First-principles data

With r2SCAN+rVV10, we obtain for HfCp2Me2 adsorbed on bare α-MoO3(010) (0.77 intact molecules per nm²) (remark: not checked against measurements; partly dissociated, with a bond stretched by over 18%; the gap nearly closes, so it's sensitive to the cell and method; at best metastable, as a reacted form is lower in r2SCAN+rVV10) an adsorption energy (negative if bound) of -1.50 eV.